First-principles data

According to DFT-HSE06, Sr3Zn3BiAs2H3 (space group R3, No. 146) has a calculated electronic band gap of 1.82 eV.
According to DFT-r2SCAN, Sc2AlF9 (space group P-3m1, No. 164) has a static k value of 6.4.